Computed values

According to LAK ΔSCF on r²SCAN geometries, the mean line of the regular Hf atoms 3 to 5.5 Å from the metal in the monoclinic HfO2(010) in a stack of TiN(001)/m-HfO2(010)/TiN(001) stack with 3.7 extra O atoms per nm² (remark: one small model of the interface; the oxide's binding energies are probably too high) has a Fermi-referenced Hf 4f binding energy of the solid minus the vacuum-referenced value for HfF4 gas of -8.18 eV.